Calculated properties

Calculations on AgGaOS (P2₁/c) with LDA yield an average electron effective mass of 0.28 m_e.
Calculations on TlPbI3 (Cmcm) with LAK yield an average electron effective mass of 0.40 m_e.
Calculations on BiNbO₄ (Cmc2₁) ([100] axis strained uniaxially by +2%) with GGA-PBEsol (remark: doubtful) yield an average electron effective mass of 0.75 m_e.
With mTASK, we obtain for O1-NiO2 (P-3m1) (-1.5% uniaxial strain along [0001]) an average electron effective mass of 1.06 m_e.
Calculations on Cs₂BaPb₂Te₄ (C2/m) (+2.4% shear deformation between [001] and [010]) with LDA yield an average electron effective mass of 0.26 m_e.
Calculations on CsNiIrCl₆ (P312) with GGA-PBEsol (remark: doubtful) yield an average electron effective mass of 5.23 m_e.
Calculations on Pb2CdZnSe4 (Pm) with r²SCAN yield an average electron effective mass of 0.50 m_e.
Calculations on C₃H₃BrN₂S₃ (P2₁/m) (-1.5% biaxial strain in (001), no Poisson relaxation) with r²SCAN+D3(BJ) (remark: doubtful) yield an average electron effective mass of 3.39 m_e.